Calculated properties

amorphous InGaZnO_x (In/Ga/Zn molar ratio 2/1/1), O atom (bonded to 2 In, 1 Ga and 1 Zn; 3.05 Å from the defect) at interstitial H (charge +1; as a hydroxyl; nearest metals Zn at 2.2 Å, Ga at 2.4 Å, Zn at 2.4 Å, In at 2.6 Å and In at 2.8 Å) by LAK on r2SCAN geometries (remark: such values missed their lab check; a learned potential made the glass) → ¹⁷O quadrupole coupling C_Q (eQV_zz/h) -2.60 MHz
Mn adatom on Ru(0001), unreacted on the surface by PBEsol (remark: the same calculation in r2SCAN+rVV10 missed its lab check) → binding energy relative to the free atom (positive = bound) 3.99 eV
bare TiN(100), reaction HfCp2Me2 → Hf(C5H5)2Me* + Me* (HfCp2Me2 = bis(cyclopentadienyl)dimethylhafnium), 1.16 nm² cell, gas at 10 Pa by transition-state theory on rev-vdW-DF2//r2SCAN+rVV10 (remark: this method missed its lab check on sticking probabilities) → log10 k$_{fwd}$ (k$_{fwd}$ in s⁻¹, adsorbed reactant) at 250 °C 2.2
iridium [Fm$\bar{3}$m], Ta replacing Ir at the peak of the γ-surface path for a 1/6[11$\bar{2}$] displacement on (111) by RPBE on r2SCAN geometries (remark: not checked against measurements) → segregation energy at the site closest to the fault plane (negative = bound) -0.040 eV, minimum segregation energy among sites near the fault, negative if attractive -0.172 eV
dissociation of adsorbed SiBr$_2$Cl into SiBrCl* and Br* on Si-terminated t-WSi$_2$(112) (tetragonal) by harmonic transition-state theory on optB88-vdW//rev-vdW-DF2 (remark: the same calculation in rev-vdW-DF2 missed its lab check on barriers) → 200 °C forward rate constant, log10(k/s⁻¹) 10.0, 300 °C forward rate constant, log10(k/s⁻¹) 10.4, 400 °C forward rate constant, log10(k/s⁻¹) 10.7, common logarithm of the rate constant of the back reaction in s⁻¹ per site, at 300 °C and unit coverages 6.8
V_O defect in amorphous In-Ga-Zn oxide, In/Ga/Zn = 1/3/6, 154-atom model no. 6 by DD-PBE0 (remark: a learned potential made the glass; not checked against measurements; corrected for the glass's own relaxation) → activation energy for long-range migration out of the deepest trap site, charge +2 1.33 eV
a single W adatom on Cu(100) with Al in a quarter of its top layer by PBEsol (remark: not checked against measurements; the adatom is metastable, as it's lower once it enters or rearranges the surface; functionals disagree on its spin; the added element's arrangement is assumed) → E$_a$ for hopping along the fast-diffusion direction 0.973 eV
Rh_3 cluster adsorbed on W(110), most stable configuration found, no reaction with the surface by PBEsol (remark: the same calculation in r2SCAN+rVV10 missed its lab check) → energy released per atom when isolated adatoms aggregate into the cluster (positive if exothermic) 0.12 eV, adatom detachment energy (one atom, final state an isolated adatom) 0.27 eV, energy per metal atom referenced to the bulk phase of the metal -0.53 eV, binding energy per atom relative to free atoms (positive = bound) 7.20 eV